Calculated properties

crystal, space group, case, method, remark, highest zone-center phonon [cm-1]
hexagonal yttrium disilicide, -, "[0001], [1-100] shear strain component = +2.4%", DFT-r2SCAN, without LO-TO splitting, 405
NiAg3In2, "P2/m, No. 10", -, DFT-PBEsol, without LO-TO splitting, 181